DFT results

When thermal ALD of NbSi2 on Si-terminated NbSi2(10-12) from NbH3Cp2, then SiH3Cl (doses: 10 Pa for 2 s then 100 Pa for 10 s, with 5 s purges) is calculated with a mean-field microkinetic model on r2SCAN+rVV10//rev-vdW-DF2 (worse than guessing on published processes) (remark: this model missed its lab check; the model has no sink for the precursor's carbon, so any that stays limits growth; saturation is unsure, as dense layers rebuild the surface; no growth of NbSi2; that may be false, as this functional puts deposition too far uphill; not yet steady), the net Nb growth per cycle (100 °C) is 0.00 atoms/nm² and the net Si growth per cycle (100 °C) is 0.00 atoms/nm².